Simulation summary

| compound | space group | case | functional | remark | result |
|---|---|---|---|---|---|
| beta-trisilicon tetranitride(0001) surface | P63/m | 4.4 Å slab | DFT-LDA | - | E_vac − E_VBM 6.04 eV |
| InGa2N3 | I-4m2 | C substitutional on N (CN) (next to 4 Ga), doped with 6.67% carbon, biaxially strained by +2% in the ordered crystal's own (001) plane | RPBE | doubtful: the moment doesn't fit the electron count, so bands are partly filled on this k-mesh | total magnetic moment per cell 0.858 μ_B; largest local magnetic moment (spin contribution) 0.120 μ_B |